crystal; space group; system; theory; N(E) within ~0.2 eV of EF [states/eV per atom]
TiTaAl4; #38; -2% strain applied along the [010] axis; r2SCAN; 0.386